DFT results

Crystal	Space group	Method	Calculated minimum direct energy gap [eV]
CdHgZn2Se4	I-4	r²SCAN0	2.239